First-principles data

Calculations on Mo interstitial in a-GeSe (q = +6, ensemble mean over amorphous models, lowest-energy site in each) with DFT (r2SCAN) (remark: this method missed its lab check; a learned potential made the glass; an electronic state is unsure) yield a distance from Mo to its nearest atom of 2.42 Å.
With DFT (r2SCAN), we obtain for an extra Mo atom in amorphous Ge2As3Se5 (charge 0, mean over cells' lowest sites) (remark: this method missed its lab check; a learned potential made the glass; the guest binds to a flaw of the glass in some cells) a distance from Mo to its nearest atom of 2.51 Å.
Calculations on a single Mo interstitial in densified amorphous SiO2 (q = 0, ensemble mean over amorphous models, lowest-energy site in each) with DFT (r2SCAN) (remark: this method missed its lab check; the glass is a bond-switching model) yield a distance from Mo to its nearest atom of 1.99 Å.
With DFT (r2SCAN), we obtain for Mo interstitial in a-La2Si2O7 (q = 0, ensemble mean over amorphous models, lowest-energy site in each) (remark: this method missed its lab check; a learned potential made the glass) a distance from Mo to its nearest atom of 2.05 Å.
Calculations on Mo interstitial in a-Hf2Si2O5N2 (q = +1, ensemble mean over amorphous models, lowest-energy site in each) with DFT (r2SCAN) (remark: this method missed its lab check; a learned potential made the glass) yield a distance from Mo to its nearest atom of 2.06 Å.
With DFT (r2SCAN), we obtain for Mo interstitial in a-Y2O3 (q = +1, ensemble mean over amorphous models, lowest-energy site in each) (remark: this method missed its lab check; a learned potential made the glass) a distance from Mo to its nearest atom of 2.04 Å.